PBEsol predicts that strontium orthostannate (space group Cmce, no. 64) has a lowest optical phonon at the zone centre (negative if imaginary) of -29.27 cm⁻¹. r²SCAN gives Ca$_{2}$Hf$_{3}$O$_{8}$ (space group C2/m, no. 12) (shear strain of +2.25% between the [100] and [010] directions) a lowest optical phonon at the zone centre (negative if imaginary) of 88.51 cm⁻¹, a mean electronic relative permittivity of 3.601 and a long-wavelength refractive index (mean over directions) of 1.898. r2SCAN+D3(BJ)-ATM gives Cs$_{5}$AuBr$_{4}$ (space group I4/mmm, no. 139) a lowest optical phonon at the zone centre (negative if imaginary) of 11.86 cm⁻¹, a mean electronic relative permittivity of 2.699, a long-wavelength refractive index (mean over directions) of 1.643 and a birefringence (extraordinary less ordinary index) of -0.019. vdW-DF-C09 predicts that SrAu (space group R-3m) has a lowest optical phonon at the zone centre (negative if imaginary) of 38.36 cm⁻¹.